DFT results

crystal & system & functional & remark & result \\
\hline
Si(100)-2×1 fully covered by H–Si–Si–NH2 dimers with the same orientation along the row & (dimethylamino)trimethylsilane adsorbed, lateral cell area 1.18 nm², under 10 Pa of gas & transition-state theory on optB88-vdW//r2SCAN+rVV10 & not checked against measurements & lg θ_eq for molecular adsorption at 250 °C, with no reactions considered -7.3 \\
a-Al2O3 with F coverage of 7.2 nm⁻² & F atom (bonded to 2 Al of the surface) of reacted XeF2 (split into Xe (with no bond to the surface) and 2 × F (on Al)), adsorbate coverage of 0.90 per nm² & r2SCAN on r2SCAN+rVV10 geometries & one small patch, and a learned potential made the glass; the surface is metastable, as it has a lower form; other products may be lower & net Bader charge of the fluorine atom in the ground state -0.88 e; q_Bader(F) with the core hole (hole charge included) -0.05 e; adsorbate Bader electron gain in the core-hole state (overstates charge transfer) 0.14 \\